Computed values

- sapphire (alumina), Na substitutional on Al, charge 0, spin 1, about C1 symmetry, nucleus: Al with 6 O at 1.83 to 2.00 Å, 1.86 Å from the atom with the most spin, mean of 2 alike: PBEsol on HSE06 geometries (remark: the isotropic part lacks core polarization) a$_{iso}$(²⁷Al) -6.90 MHz, ²⁷Al anisotropic hyperfine constant b (A∥ = a + 2b) 0.37 MHz
- wurtzite AlN (space group P63mc), Ge on Al's site next to Hf on Al's site, charge +1, spin 1/2, about C1 symmetry, nucleus: Al with 4 N at 1.88 to 1.90 Å, 5.3 Å from the atom with the most spin: r2SCAN on HSE06 geometries (remark: this charge is never the stable one; the isotropic part lacks core polarization) a$_{iso}$(²⁷Al) 17.8 MHz, ²⁷Al anisotropic hyperfine constant b (A∥ = a + 2b) 0.95 MHz
- C-type yttrium oxide, Al substitutional on Y adjacent to a H interstitial, charge +2, spin 1/2, on the Y site with 6 O at a mean 2.28 Å, about C1 symmetry, nucleus: Al with 4 O at 1.80 to 1.82 Å, part of the defect, 3.09 Å from the atom with the most spin: DD-PBE0 on HSE06 geometries (remark: the isotropic part lacks core polarization) a$_{iso}$(²⁷Al) -3.98 MHz, ²⁷Al anisotropic hyperfine constant b (A∥ = a + 2b) 0.41 MHz